Simulation summary

A C atom (in a molecule with no bond to the surface; bonded to H and 2 N; C-N 1.32 to 1.34 Å) of intact adsorbed 1,2,4-triazole on α-cristobalite SiO2(101) with 2.4 OSiMe3 and 2.4 OH per nm² (coverage 0.61 per nm²) was studied in r²SCAN on r²SCAN+rVV10 geometries (remark: one of several forms of this termination), where its C Bader charge (ground state) equals 1.14 e, its Bader charge on C in the core-hole state, including the charge of the hole equals -0.19 e and its Bader electrons gained by the adsorbate upon core-hole creation (overestimates the charge transfer) equals 0.10.